Calculated properties

[r2SCAN+rVV10 with HSE06 band edges] monolayer Bi2Te3 on Ni(111) (remark: this method failed a lab check: a barrier's change between two contacts, against spectra): electron barrier = -0.82 eV, hole barrier = 1.258 eV
[r2SCAN with HSE06 band edges] V3Si on AlGaAs2(001) (remark: this method failed a lab check: a barrier's change between two contacts on one III–V crystal; this method failed a lab check: a barrier's change between two nitrides or other such compounds on Si or Ge): electron barrier = 0.91 eV, hole barrier = 0.83 eV